Computed values

When the TlAlPo$_{2}$ (101) surface (I4/mcm) (film 8.1 angstroms in thickness) is calculated with HSE, the calculated band gap is 1.6 eV.
When intermetallic ScZrRh$_{2}$ (Fm$\bar{3}$m) is calculated with HSE, the calculated band gap is 0.0 eV.
When the (110) surface of FeF$_{2}$ (iron difluoride) (C2/m) (film 3.7 angstroms in thickness) is calculated with HSE (remark: not the ground state), the calculated band gap is 1.0 eV.
We ran HISS on Mg2Pd5Al (Pbam) and found that its calculated band gap is 0.0 eV.
We ran HSE12s on the (10$\bar{1}$1) surface of scandium sulfide (Sc$_{4}$S) (R$\bar{3}$m) (film 8.8 angstroms in thickness) and found that its calculated band gap is 0.0 eV.
We ran HSE12 on the intermetallic NiIn$_{2}$ (010) surface (Fddd) (film 11.7 angstroms in thickness) and found that its calculated band gap is 0.0 eV.
We ran vdW-DF2 on intermetallic Y$_{5}$PdAl$_{4}$ (P4/mmm) and found that its calculated band gap is 0.0 eV.
When the L21 TiPd$_{2}$Al (110) surface (film 6.6 angstroms in thickness) is calculated with HISS, the calculated band gap is 0.0 eV.